Computed values

HSE06 at r2SCAN's lattice gives the Mg-P pair (Mg_Si–P_Si) in β-Si3N4 (charge -1, C1 symmetry) (remark: further local modes may be missing) a length of the shortest P–N bond at the defect center of 1.569 Å. a collision-limit estimate on r2SCAN-D4//PBE0-D3(BJ) gives the gas-phase reaction BH2(iBu) → BH2 + iBu (remark: not checked against measurements) an upper limit of log10 k∞ (k∞ in s⁻¹) at 200 °C of -25.7, an upper limit of log10 k∞ (k∞ in s⁻¹) at 300 °C of -17.9 and an upper limit of log10 k∞ (k∞ in s⁻¹) at 400 °C of -12.5. r2SCAN+rVV10 predicts that the ligand transfer F* + HBr → Br* + HF, which hands Br to a top Zr atom (originally bonded to 5 F and 3 O) on fluorinated m-ZrO2(-111) with 18.0 F/nm² (1.33 nm² cell) (remark: this method missed its lab check on barriers; a higher saddle may lie on the way; no saddle was found; the ligand ends on another atom; the starting site has a lower form; the surface is metastable, as it has a lower form) has an effective barrier including desorption, defined as the largest rise from any state to a later state of 0.71 eV. HISS predicts that an O vacancy decorated with 2 F atoms close to the a-Al2O3/bixbyite-In2O3(001) interface (1.2 Å into the amorphous Al2O3 from interface 1) (remark: one site in one model; a lower structure may be missing; not checked against measurements) has a reaction energy ΔE for passivation with a reservoir of F2 molecules and the Fermi level in the middle of the bixbyite In2O3 band gap (exothermic if ΔE < 0) of -4.74 eV and a passivation reaction energy (negative if exothermic) from 2 HF, releasing H2 (Fermi level at mid-gap of bixbyite In2O3) of 1.34 eV. r2SCAN+rVV10 gives polar orthorhombic (Pca21) Hf0.5Zr0.5O2 with Ga on 12.5% of the cation sites and compensating vacancies on 3.12% of the O sites ((111) film at +2% biaxial strain, one quasi-random Hf14Zr14Ga4O62 cell) (remark: the polar phase is strongly distorted) a mean Bader net atomic charge on gallium of 2.00 e, a mean Bader net atomic charge on hafnium of 2.72 e, a mean Bader net atomic charge on zirconium of 2.68 e and a mean Bader net atomic charge on oxygen of -1.35 e. r2SCAN-D4//ωB97X-D3(BJ) gives gaseous As(SH) (name: (sulfanyl)arsenic) (remark: the singlet is spin-contaminated, so the true gap is probably about twice this) an electronic energy of the singlet state with respect to the triplet state of 0.18 eV. HSE06 (relaxed in HSE06) predicts that oxygen vacancy in amorphous Ga–Zn–O (Ga:Zn = 1:2) (156-atom sample no. 2, Fermi level at the conduction band minimum, against ½O2) (remark: a learned potential made the glass; not checked against measurements) has a minimum formation energy among the sites for charge +2 of 2.73 eV. ωB97M-V//ωB97X-D3(BJ) predicts that gaseous TiCpCl (name: chloro(cyclopentadienyl)titanium) (remark: the singlet is spin-contaminated, so the true gap is probably about twice this) has an electronic energy of the singlet state with respect to the triplet state of 0.31 eV. harmonic transition-state theory on rev-vdW-DF2 gives the reaction Rh(Me-amd)* → Rh(CH3NC(CH3)NCH2)* + H* on Al/Rh-terminated RhAl(110) (Me-amd: N,N'-dimethylacetamidinate) (remark: this method missed its lab check on barriers; the barrier may be too low, as DFT didn't follow the whole path) a lg(k_fwd/s⁻¹) at 200 °C of 8.2, a lg(k_fwd/s⁻¹) at 300 °C of 9.2, a lg(k_fwd/s⁻¹) at 400 °C of 9.9 and a log10 k_b (s⁻¹ per site, unit coverages) at 300 °C of 6.0. ωB97X-D3(BJ) predicts that gaseous FeCl(CO)4 (name: tetracarbonylchloroiron) has a largest C–Fe–Cl bond angle of 152 °. DFT (PBEsol) predicts that the band of the rock of CH2 bonded to C and N (mixed with the rock of CH3 bonded to C; 3 modes per cell) at the reacting site after the step Si-H* + Hf(NEtMe)4 → Si-Hf(NEtMe)3* + HNEtMe on Si(111):H with one H on every atop site (1.2 nm² cell) (remark: not checked against measurements; the product may have lower forms; rough, from few k-points) has an IR band intensity per simulation cell (sum over both field directions parallel to the surface) of 16 km/mol. r2SCAN+rVV10 gives AbA/BcB/CaC-stacked 3-layer MoS2 (sites lettered from the bottom, anions in capitals) (remark: not checked against measurements) a wavefunction weight on layer 2 from the bottom at the conduction band edge E_c of 0.00 % and a wavefunction weight on layer 3 from the bottom at the conduction band edge E_c of 0.00 %. r2SCAN+rVV10 with HSE06 band edges predicts that interstitial Mg in As2Se3 [C2/m] (remark: a lower state may be missing; this method missed its lab check) has a (2+/0) level relative to the valence band maximum of 1.03 eV and a (2+/0) level's depth below the conduction band minimum of 0.03 eV. DFT (PBEsol) gives interstitial H (H_i) diffusion in TiN (path: the lowest for long-range travel) (remark: a rival form or path lies close; not checked against measurements) a pressure derivative of the migration barrier, dE_m/dP of 0.1 Å3, a dE_m/dε for in-plane biaxial strain, (001) plane (ε > 0 in tension) of -3 meV/% and a strain derivative of the migration barrier for uniaxial stress along [100] (tensile strain positive) of -1 meV/%. DFT (r2SCAN) gives an O atom (bonded to 2 In and 1 Ga; 3.68 Å from the defect) at interstitial H (charge -1; as H on metal; nearest metals In at 1.8 Å, Ga at 2.6 Å, Zn at 2.7 Å, Zn at 2.7 Å and In at 2.7 Å) in amorphous In-Ga-Zn oxide (In:Ga:Zn = 2:1:1) (remark: such values missed their lab check; a learned potential made the glass; usually not the lowest form at this charge; includes a lasting rearrangement of the glass) a ¹⁷O QCC (C_Q) of 5.02 MHz and an asymmetry η_Q of the quadrupole coupling tensor of 0.85. r2SCAN+rVV10 gives individual Ti atom on a free-standing 1H-MoSe2 monolayer in which O occupies one Se site of the upper Se plane (at its deepest site) a Δz from the sheet mid-plane (positive upward) of 2.04 Å, a net Bader charge of Ti of 1.42 e, a Hirshfeld spin moment of Ti of 0.90 μB, a total magnetic moment of 2 μB, a nearest-neighbour Ti–O distance of 1.78 Å and a nearest-neighbour Ti–Mo distance of 2.53 Å.